Calculations on PbSnS$_2$ [No. 38] (under biaxial strain of -0.5% in the (001) plane) with RS-DDH yield a calculated smallest valence-to-conduction band gap at the same k-point of 1.079 eV.